Simulation summary

* chlorine-terminated silicon (100) in the 2×1 reconstruction (one Cl at each end of every dimer), one impact of a neutral 5 eV H atom, incident along the normal, on a line that passes 1.91 Å from Si 1.2 Å below the top and 0.14 Å from Si 2.5 Å below the top, slab at 0 K, depths below the host's highest atom, negative above it: r2SCAN molecular dynamics (remark: one trajectory, not a mean) rise in potential energy 12.4 fs into the simulation -0.42 eV, rise in potential energy 14.3 fs into the simulation -0.22 eV, rise in potential energy 16.7 fs into the simulation 4.77 eV, rise in potential energy 20.1 fs into the simulation -0.49 eV, rise in potential energy 26.5 fs into the simulation 0.29 eV, rise in potential energy 33.4 fs into the simulation 0.79 eV
* uncovered Pt(111) substrate, one impact of a neutral 6.8 eV Xe atom, incident at 45° from the normal, on a line that passes 1.61 Å from Pt at the top and 0.84 Å from Pt at the top, slab at 0 K, depths below the host's highest atom, negative above it: r2SCAN molecular dynamics (remark: one trajectory, not a mean) rise in potential energy 135.5 fs into the simulation 1.34 eV, rise in potential energy 186.9 fs into the simulation 1.30 eV, rise in potential energy 236.4 fs into the simulation 1.22 eV, rise in potential energy 310.3 fs into the simulation 0.90 eV, rise in potential energy 359.8 fs into the simulation 0.89 eV, rise in potential energy 403.7 fs into the simulation 0.90 eV
* uncovered W(100) substrate, one impact of a neutral 8 eV He atom, incident along the normal, on a line that passes 0.81 Å from W at the top and 1.67 Å from W 1.5 Å below the top, slab at 0 K, depths below the host's highest atom, negative above it: r2SCAN molecular dynamics (remark: one trajectory, not a mean) rise in potential energy 0.7 fs into the simulation 0.02 eV, rise in potential energy 4 fs into the simulation 0.08 eV, rise in potential energy 7.3 fs into the simulation 0.23 eV, rise in potential energy 10.7 fs into the simulation 1.14 eV, rise in potential energy 14.6 fs into the simulation 5.77 eV, rise in potential energy 15.3 fs into the simulation 5.29 eV